First-principles data

crystal, case, method, remark, "ΔE(9→top), negative when favorable [eV]", "segregation energy from the ninth to the second atomic layer, negative if favourable [eV]", "third-layer segregation energy between the dimer rows, referenced to the ninth layer, negative if favourable [eV]", "third-layer segregation energy under a dimer row, referenced to the ninth layer, negative if favourable [eV]", "E_seg, 9th → 4th layer, between dimer rows (negative if favorable) [eV]", "segregation energy to the 4th atomic layer from the 9th, under a dimer row (negative = energetically favored) [eV]"
clean Si(001)-2×1 with +3.0% in-plane biaxial strain, "neutral Ge atom on Si's site, 2.51 nm² surface cell", HSE06-D3(BJ)//r2SCAN+rVV10, r2SCAN+rVV10 missed its lab check, -0.28, -0.02, -0.05, 0.07, -0.04, 0.03